Calculated properties

According to r²SCAN molecular dynamics, a recoiling Al atom in aluminum antimonide (AlSb) (space group F-43m) (bonded to 4 Sb, 144-atom cell at 0 K, kicked along [1 1 0.17], 28° from pointing at a bonded neighbour, on a line that passes 0.5 Å from the Al atom 4.3 Å ahead) has a maximum displacement of the primary knock-on atom after a recoil of 6.91 eV of 2.80 angstrom, a maximum displacement of the primary knock-on atom after a recoil of 8.29 eV of 2.97 angstrom, a maximum displacement of the primary knock-on atom after a recoil of 9.95 eV of 3.15 angstrom, a maximum displacement of the primary knock-on atom after a recoil of 11.9 eV of 3.40 angstrom, a maximum displacement of the primary knock-on atom after a recoil of 14.3 eV of 3.91 angstrom and a maximum displacement of the primary knock-on atom after a recoil of 15.7 eV of 5.97 angstrom.
According to r²SCAN molecular dynamics, a recoiling Hf atom in HfO2 (monoclinic baddeleyite structure, axes a < b < c, β = 99°, bonded to 7 O, 192-atom cell at 0 K, kicked about 3° off the line of one of its bonds, away from that neighbour, 16° from pointing at a bonded neighbour, 68° from the c axis, on a line that passes 0.6 Å from the O atom 2.1 Å ahead) has a maximum displacement of the primary knock-on atom after a recoil of 42.8 eV of 2.64 angstrom, a maximum displacement of the primary knock-on atom after a recoil of 51.4 eV of 3.34 angstrom, a maximum displacement of the primary knock-on atom after a recoil of 56.3 eV of 3.78 angstrom and a maximum displacement of the primary knock-on atom after a recoil of 61.6 eV of 4.73 angstrom.
At the r²SCAN molecular dynamics level, a recoiling Ga atom in GaSb (space group F-43m) (bonded to 4 Sb, 144-atom cell at 0 K, kicked along [-1 0.15 0.55], 46° from pointing at a bonded neighbour, on a line that passes 1.2 Å from the Sb atom 4.9 Å ahead) shows a maximum displacement of the primary knock-on atom after a recoil of 6.91 eV of 3.22 angstrom, a maximum displacement of the primary knock-on atom after a recoil of 8.29 eV of 3.46 angstrom, a maximum displacement of the primary knock-on atom after a recoil of 9.95 eV of 3.61 angstrom, a maximum displacement of the primary knock-on atom after a recoil of 11.9 eV of 3.71 angstrom, a maximum displacement of the primary knock-on atom after a recoil of 14.3 eV of 3.77 angstrom and a maximum displacement of the primary knock-on atom after a recoil of 17.2 eV of 3.79 angstrom.